| compound | space group | case | method | remark | result | measured |
|---|---|---|---|---|---|---|
| cubic Al$_2$CuNi | Fm-3m | - | DFT (r2SCAN) | - | density of states within about 0.2 eV of the Fermi level 0.215 states/eV per atom; mean Fermi velocity 10.88 10⁵ m/s | - |
| Zn5S2SeTe2 | Cm | (010) surface, 8.1 Å film | GAM | doubtful: it includes the strain energy of another functional's geometry | surface energy 0.20 J/m2 | - |
| rhombohedral Y$_8$C$_3$Se$_4$O | R-3m | neutral vacancy on the Se sublattice (VSe) (site 2 of 2), 32 atoms per supercell, pure elements as reference | hybrid DFT (HSE06) | doubtful: it includes the strain energy of another functional's geometry | defect formation energy 4.38 eV | - |
| hexagonal Ti$_6$GeSi$_2$ | P-62m | (10-10)-oriented surface, slab thickness = 17.8 Å | SG4 | - | density of states within about 0.2 eV of the Fermi level 0.893 states/eV per atom | - |
| trigonal GaCo$_3$Ti$_2$ | P-3m1 | - | DFT (PBEsol) | - | lowest optical phonon at the zone centre (negative if imaginary) 100.9 cm⁻¹ | - |
| cubic InNiCoZr | F-43m | - | hybrid DFT (HSE06) | - | volume 15.8 Å³/atom | - |
| trilayer nickelate Ni$_3$La$_4$O$_8$ | - | - | HISS | - | largest spin moment on one atom 0.793 μB | - |
| tetragonal Sn$_2$AgRh$_2$ | P4/mbm | (101)-oriented surface, slab thickness = 11.4 Å | hybrid DFT (HSE06) | - | density of states within about 0.2 eV of the Fermi level 0.297 states/eV per atom | - |
| tetragonal NiVLaP$_2$ | I-4m2 | (100)-oriented surface, slab thickness = 7.6 Å | optPBE-vdW | doubtful: it includes the strain energy of another functional's geometry | surface energy 1.33 J/m2 | - |
| 2H-YCuO2 | P63/mmc | - | r2SCAN+SOC | - | computed widest gap near the Fermi level 2.936 eV; computed gap between filled and empty levels 2.936 eV | YCuO2 (phase not stated): optical gap 3.5 eV |
| IrCoNi4Al6 | I4mm | - | DFT (r2SCAN) | - | lattice constant a 4.032 Å; lattice constant c 17.72 Å | - |
| In3Se4 | P-43m | - | PBEsol+D3(BJ) | - | energy of formation -0.36 eV/atom | - |
| MoPd12Sn3 | P4/mmm | Ga substituting for Sn (site 1 of 2), 1 in 6 | DFT (PBEsol) | - | substitution energy 0.02 eV | - |
| LiCaAs | P4/nmm | (100) surface, 10.5 Å film | hybrid DFT (HSE06) | - | computed smallest direct gap 1.361 eV | - |
| monoclinic Sc$_2$MgBr$_6$ | C2/m | neutral vacancy on the Sc sublattice (VSc), 27-atom simulation cell | r2SCAN+rVV10 | - | density of states within about 0.4 eV of the Fermi level 0.441 states/eV per atom | - |
| Cu$_2$AgRu | - | film, in (11-20) orientation,, approx. thickness 8 Å, Mg instead of the outermost Ag | hybrid DFT (HSE06) | doubtful | work function 3.73 eV | - |
| monoclinic SiO$_2$ | C2/c | Re dopant on a Si site (ReSi) (site 1 of 2), on 1 of 18 sublattice sites | DFT (r2SCAN) | - | substitution energy 7.77 eV | - |
| rhombohedral YNa$_2$KI$_6$ | R3 | neutral H at an interstitial site ($\mathrm{H_{i}}$), 30-atom simulation cell | hybrid DFT (HSE06) | - | computed widest gap near the Fermi level 1.942 eV; computed gap between filled and empty levels 1.942 eV; net spin moment of the cell 1 μB; largest spin moment on one atom 0.228 μB | - |
| hexagonal In$_3$Au$_2$PtY$_3$ | P-62m | (10-10)-oriented surface, slab thickness = 19.9 Å | DFT (r2SCAN) | doubtful | density of states within about 0.2 eV of the Fermi level 0.574 states/eV per atom | - |
| triclinic HgTi$_2$Cl$_4$ | P-1 | Br dopant on a Cl site (BrCl) (site 2 of 2), on 1 of 16 sublattice sites | HSE06+D3(BJ) | doubtful: it includes the strain energy of another functional's geometry | substitution energy 0.45 eV | - |
| cubic GaAgFr$_2$F$_6$ | Fm-3m | Pb dopant on a Ga site (PbGa), on 1 of 4 sublattice sites | DFT (r2SCAN) | - | lattice constant a 9.027 Å; mean distance from the doped site to its 6 nearest neighbours 2.335 Å; change in volume per atom 4.298 % | - |
| antiferroelectric KCN | - | (001)-oriented surface, slab thickness = 10.5 Å | PET-OMAD-S (machine-learned potential) | - | surface energy 0.29 J/m2 | - |
| hexagonal SnGe | P6$_3$/mmc | (10-10)-oriented surface, 11.2 Å thick hydrogen-passivated film | HSEsol | - | computed band gap 0.94 eV | - |
| rhombohedral Zn$_3$Cd$_2$S$_2$Se$_3$ | R3m | (11-20)-oriented surface, slab thickness = 6.0 Å | HISS | - | computed band gap 3.17 eV | - |